- a-Si3N4 with coverages of 4.3 nm⁻² for F and 4.3 nm⁻² for NH, etch step (*N)2(*NH)SiF + HF(g) + H2O(g) → (*N)(*NH)SiF2 + *NH + H2O(g) (HF breaking the Si-N back bond (to *N), with H2O as the proton's relay), Si site with initial bond lengths Si-F 1.59 Å and Si-N 1.69, 1.80, 1.84 Å, breaking the 1.80 Å bond, 1.16 nm² cell: HSE06-D3(BJ)//r²SCAN+rVV10 (remark: r2SCAN+rVV10 missed its lab check on barriers; a lower path may exist; its edge-sharing tetrahedra may be unusually reactive; one patch of a glass that a learned potential made; one site of one small amorphous model; the surface is metastable, as it has a lower form) intrinsic activation barrier (referenced to the adsorbed reactants) 1.30 eV, transition-state energy minus the sum of the isolated reactant energies 0.15 eV, Ea,rev (from adsorbed products) 0.92 eV
- dimerized Si(100)-(2×1) with one terminal Si-Cl bond per dimer atom, etch step FNO(g) → F (held as an anion, near the surface but with no covalent bond to it) + NO (near the surface, with no covalent bond to it), with none of the surface's bonds parted, where the NO is held as a cation (the first reaction of FNO near the Si-Si back bond of (*Si)2(*SiCl)SiCl), in-plane cell area of 1.18 nm²: RPBE//r²SCAN+rVV10 (remark: r2SCAN+rVV10 missed its lab check on barriers; a lower path may exist; another bond may react more easily; the saddle may be that of another motion) intrinsic activation barrier (referenced to the adsorbed reactants) 0.01 eV, transition-state energy minus the sum of the isolated reactant energies 0.61 eV, back-reaction barrier 0.05 eV, overall barrier height (largest energy of any state relative to any preceding state) 0.61 eV
- Ge(100)(2×1)-I, one I atop each dimer atom, etch step (*Ge)2(*GeI)GeI + I(g) → (*Ge)2GeI2 + *GeI• (I• breaking the Ge-Ge dimer bond), cell area 1.28 nm²: RPBE//r²SCAN+rVV10 (remark: r2SCAN+rVV10 missed its lab check on barriers; a barrierless path may exist; its electronic state is in doubt; semilocal DFT tends to lower or remove radicals' barriers) ΔE‡ relative to the adsorbed state 0.61 eV, highest overall barrier between any state and a later state on the energy profile 0.63 eV
- amorphous SiO2 with 4.1 OH per nm², etch step (*O)3Si(OH) + HF(g) + NH3(g) → (*O)2SiF(OH) + *OH + NH3(g) (HF breaking the Si-O back bond, with NH3 as the proton's relay), at a site where one Si atom starts bonded to O at 1.59, O at 1.61, O at 1.64, O at 1.65 Å, 1.45 nm² cell: HSE06-D3(BJ)//r²SCAN+rVV10 (remark: r2SCAN+rVV10 missed its lab check on barriers; one patch of a glass that a learned potential made; one site of one small amorphous model; the surface is metastable, as it has a lower form) ΔE‡ relative to the adsorbed state 0.93 eV, relative energy of the transition state, with the separated reactants as zero -0.83 eV, reverse activation barrier relative to the adsorbed products 1.28 eV, highest overall barrier between any state and a later state, with the desorption step counted 0.93 eV
- otherwise H-covered 3C-SiC(001)-2×1, reaction SiHCl3(g) → SiHCl2* + Cl* (dissociative adsorption) at the two atoms of one dimer (bare Si and bare Si), 1.52 nm² cell: RPBE//r²SCAN+rVV10 (remark: r2SCAN+rVV10 missed its lab check on barriers) transition-state energy relative to the adsorbed state 0.09 eV, ΔE‡ measured from the infinitely separated reactants 0.38 eV, reverse barrier height Eb,rev 2.04 eV, energetic span δE, max(Ej − Ei) with state j after state i 0.38 eV
- fluorine-passivated Si0.5Ge0.5(100)-2×1 surface with a single F bonded to every dimer atom, etch step (*Ge)(*Si)(*SiF)GeF + HF(g) → (*Si)(*SiF)GeF2 + *GeH (HF breaking the Ge-Ge back bond), Ge with F at 1.75 Å, Si at 2.40 and 2.47 Å and Ge at 2.43 Å in the initial state, 2.43 Å bond ruptured, 1.22 nm² per cell: rev-vdW-DF2//r²SCAN+rVV10 (remark: r2SCAN+rVV10 missed its lab check on barriers; one random arrangement of the alloy) intrinsic activation barrier (referenced to the adsorbed reactants) 1.67 eV, transition-state energy minus the sum of the isolated reactant energies 1.19 eV, back-reaction barrier 0.88 eV
- amorphous InGaZnO4 surface bearing 6.9 OH groups per nm², reaction O-Zr(C5H5)(NMe2)2* + H2O → O-Zr(C5H5)(NMe2)(OH)* + HNMe2 (co-reactant's ligand exchange; following O-H* + ZrCp(NMe2)3 → O-Zr(C5H5)(NMe2)2* + HNMe2; the grafted Zr is bonded to two O of the surface), surface supercell of 1.16 nm²: RPBE//r²SCAN+rVV10 (remark: r2SCAN+rVV10 missed its lab check on barriers; a higher saddle may lie on the way; a lower path may exist; one patch of a glass that a learned potential made; the saddle may be that of another motion) transition-state energy relative to the adsorbed state 0.40 eV, ΔE‡ measured from the infinitely separated reactants 0.11 eV, Ea,rev (from adsorbed products) 0.47 eV
- clean (10-10) face of InN, reaction SiH4(g) → SiH3* + H* (dissociative adsorption; SiH3 goes to the In atom and H to the N atom) at two top atoms that face each other across a trough (bare In and bare N), surface supercell of 1.61 nm²: HSE06-D3(BJ)//r²SCAN+rVV10 (remark: r2SCAN+rVV10 missed its lab check on barriers; a lower path may exist) transition-state energy relative to the adsorbed state 0.45 eV, ΔE‡ measured from the infinitely separated reactants -0.11 eV, energetic span δE, max(Ej − Ei) with state j after state i 0.45 eV
- adsorbate-free InAs(001)-β2(2×4), reaction SiH4(g) → SiH3* + H* (dissociative adsorption; SiH3 goes to the As atom and H to the In atom) at a threefold atom at the trench's edge and the dimer atom that it bears (bare In and bare As), surface supercell of 2.96 nm²: r²SCAN+rVV10 (remark: this method missed its lab check on barriers) transition-state energy relative to the adsorbed state 1.22 eV, ΔE‡ measured from the infinitely separated reactants 0.86 eV, reverse barrier height Eb,rev 1.30 eV, energetic span δE, max(Ej − Ei) with state j after state i 1.22 eV
- clean (110) face of GaAs, reaction AsH3(g) → AsH2* + H* (dissociative adsorption; AsH2 goes to the Ga atom and H to the Bi atom) at two bonded surface atoms (bare Ga and bare Bi), surface supercell of 1.35 nm²: ωB97M-V//r²SCAN+rVV10 (remark: r2SCAN+rVV10 missed its lab check on barriers) transition-state energy relative to the adsorbed state 1.37 eV, ΔE‡ measured from the infinitely separated reactants 0.71 eV, reverse barrier height Eb,rev 0.76 eV
- clean InAs(110), reaction Sb (adatom) + As (top layer) → Sb (top layer) + As (adatom) (an adatom's exchange into the top layer), 1.57 nm² cell: r²SCAN+rVV10 (remark: not checked against measurements) activation energy 0.78 eV, backward barrier from an intermediate 0.54 eV
- bare α-Al2O3 surface with (0001) orientation, reaction BCl3 → BCl2* + Cl* (dissociative adsorption), surface supercell of 1.37 nm²: rev-vdW-DF2//r²SCAN+rVV10 (remark: r2SCAN+rVV10 missed its lab check on barriers) transition-state energy relative to the adsorbed state 0.08 eV, ΔE‡ measured from the infinitely separated reactants -1.86 eV